We ran r²SCAN on an O atom (bonded to 3 In; 3.79 Å from the defect) at an O vacancy (charge 0; the missing O was bonded to 3 In; nearest metals In at 1.7 Å, In at 2.0 Å, In at 2.6 Å, In at 3.8 Å and In at 3.8 Å) in amorphous In2O3 (remark: not checked against measurements; a learned potential made the glass; it may ionize in a larger cell; with the core hole its sign may differ) and found that its ΔEB(O 1s, initial state) with respect to the pristine-film O average is -0.07 eV and its initial-state ΔBE(O 1s) vs. the same atom without the defect is -0.06 eV.
We ran r²SCAN on an O atom (bonded to 3 Ga; 3.03 Å from the defect) at an O vacancy (charge +2; the missing O was bonded to 4 Ga; nearest metals Ga at 1.9 Å, Ga at 2.1 Å, Ga at 2.2 Å, Ga at 2.4 Å and Ga at 3.6 Å) in amorphous GaZnO_x (Ga/Zn = 5/1) (remark: not checked against measurements; a learned potential made the glass; without the cell's charged background, about 0.2 eV higher per unit of positive charge; with the core hole its sign may differ) and found that its ΔEB(O 1s, initial state) with respect to the pristine-film O average is 0.85 eV and its initial-state ΔBE(O 1s) vs. the same atom without the defect is 0.38 eV.